Computed values

- InAuNb4C2 (space group #187): r2SCAN meta-GGA spectral width of the hyperbolic regime 0.00 eV, average imaginary part of the interband relative permittivity (800–2500 nm) 38
- ZnPd2Ba (space group #166): r2SCAN meta-GGA spectral width of the hyperbolic regime 0.00 eV, average imaginary part of the interband relative permittivity (800–2500 nm) 21
- Ga3AuPt4La2 (space group #115): r2SCAN meta-GGA spectral width of the hyperbolic regime 0.00 eV, average imaginary part of the interband relative permittivity (800–2500 nm) 45
- Y2SnGe2 (space group Cmmm): r2SCAN meta-GGA spectral width of the hyperbolic regime 0.00 eV, average imaginary part of the interband relative permittivity (800–2500 nm) 32
- Gd2Co7 (space group R-3m): r2SCAN meta-GGA spectral width of the hyperbolic regime 0.00 eV, average imaginary part of the interband relative permittivity (800–2500 nm) 46
- ZnLa4Se2S (space group #10): r2SCAN+rVV10 spectral width of the hyperbolic regime 0.00 eV, average imaginary part of the interband relative permittivity (800–2500 nm) 26
- La2AgIn8 (space group P4/mmm): r2SCAN meta-GGA spectral width of the hyperbolic regime 0.00 eV, average imaginary part of the interband relative permittivity (800–2500 nm) 49
- TlPd3K2 (space group #166): r2SCAN meta-GGA spectral width of the hyperbolic regime 0.00 eV, average imaginary part of the interband relative permittivity (800–2500 nm) 13
- In4Mg5 (space group #139): r2SCAN meta-GGA spectral width of the hyperbolic regime 0.00 eV, average imaginary part of the interband relative permittivity (800–2500 nm) 73
- Rh5Zr2MgB2 (space group #127): r2SCAN meta-GGA spectral width of the hyperbolic regime 0.10 eV, average imaginary part of the interband relative permittivity (800–2500 nm) 32
- Au2Pd2Ca5 (space group #64): r2SCAN meta-GGA spectral width of the hyperbolic regime 0.00 eV, average imaginary part of the interband relative permittivity (800–2500 nm) 32
- Sn3In3La2 (space group #47): r2SCAN meta-GGA spectral width of the hyperbolic regime 0.00 eV, average imaginary part of the interband relative permittivity (800–2500 nm) 51